{"formula": "ScCu3Se3", "sg": "R-3", "case": "+3% biaxial strain in the (0001) plane, other dimensions held", "xc": "r²SCAN", "remark": "doubtful: the result may have an error that comes from the set-up or the analysis", "harmonic mean of the directional hole effective masses [m₀]": 0.550}
{"formula": "PbRb2O3", "sg": "Cmcm, no. 63", "xc": "PBE+D3", "ΔEf [eV/atom]": -1.3}
{"formula": "NbTiN2", "sg": "C2/m, no. 12", "xc": "PBEsol", "ΔEf [eV/atom]": -1.6}
{"formula": "Ge3SiO8", "sg": "R-3, no. 148", "case": "+2.4% biaxial strain in the (0001) plane", "xc": "SevenNet-l3i5 (machine-learned potential)", "strain energy per atom [meV atom⁻¹]": 15.45, "mean in-plane stress (negative in compression) [GPa]": 11.53}
{"formula": "PdPt3", "sg": "Pm-3m", "xc": "EAM (force field)", "volume per atom [Å³ per atom]": 15}
{"formula": "scheelite-type CaSeO4", "xc": "PET-OMAD-S+D3(BJ) (machine-learned potential)", "lowest Γ-point phonon frequency excluding acoustic modes (imaginary reported as negative) [cm⁻¹]": 146.1}
{"formula": "Cd2RbAsS", "sg": "I-4m2, no. 119", "xc": "PBE", "calculated band-gap energy [eV]": 0.0}
{"formula": "ZrSiGe2", "sg": "Amm2, no. 38", "xc": "PBE", "B0 [GPa]": 82}
{"formula": "Ag17La2", "sg": "R-3m, no. 166", "xc": "optB88-vdW", "near-Fermi-level density of states (DOS, window half-width ≈ 0.4 eV) [states/eV per atom]": 0.475}
{"formula": "Al2Ti4CN", "sg": "P-3m1, no. 164", "case": "+0.75% biaxial strain in the (0001) plane", "xc": "PBE", "calculated band-gap energy [eV]": 0.0}
{"formula": "purple plague (AuAl2)", "sg": "Fm-3m, no. 225", "xc": "PBE", "calculated band-gap energy [eV]": 0.0, "expt.": "band gap = 0 eV (a metal, no gap)"}
{"formula": "AlBN2", "sg": "P3m1", "case": "-4.5% biaxial strain in the (0001) plane", "xc": "PBE", "strain energy per atom [meV atom⁻¹]": 67.67, "mean in-plane stress (negative in compression) [GPa]": -31.33}